Computed values

## ZnNi3B4O10 [P1], neutral Ni vacancy
r2SCAN+U results
change in net magnetic moment per vacancy: 2.34 Bohr magnetons

## Hf2NbPb [P42/mmc]
DFT-r2SCAN results
E_f: 0.01 eV atom⁻¹

## cubic InAs [F-43m], (110) face
RPBE results
remark: relaxed again to a volume 9% larger than its try's
CO adsorption energy (RPBE): -0.05 eV
COOH adsorption energy (RPBE): 0.42 eV
CO adsorption energy minus COOH adsorption energy using the RPBE functional: -0.47 eV

## tetragonal MgNiIn4 [I4/mcm], (211) face, NSP calculation
DFT-r2SCAN results
γ_surf: 0.66 J/m2

## gittinsite (CaZrSi2O7)
r2SCAN+rVV10 results
vertical energy gap from the conduction band edge to the next band up: 0.23 eV
smallest energy separation to the next band among states near the valence band maximum: 0.14 eV
hole effective mass in the lightest direction: 2.35 m0
hole effective mass in the heaviest direction: 5.56 m0
depth of the highest opposite-spin valence state below the valence band maximum: 0.00 eV
energy separation between the highest and second-highest valence bands at the VBM k-point: 0.42 eV

## orthorhombic WMn2B4 [Immm], (112) face
DFT-r2SCAN results
remark: on (112), with the saddle 0.25 eV below the gas
r2SCAN E_act for surface dissociation of H2 (gas-phase initial state): 0 eV

## paulmooreite (Pb2As2O5)
DD-r2SCANH with spin-orbit coupling results
E_g^dir − E_g (DD-r2SCANH): 0.06 eV

## orthorhombic TiFeGe2 [Pbam], dilute Ga dopant
DFT-r2SCAN results
gallium heat of solution: -0.34 eV
solution enthalpy ΔH_sol of Ga at the solid solubility limit: -0.27 eV
V(cell with one Ga solute) − V(pristine cell): -0.1 Å^3